DFT results

[HSE06 hybrid DFT] KFeF₆ (#148), cell parameters taken from KOsF₆: magnetic moment = 0.4 Bohr magnetons per atom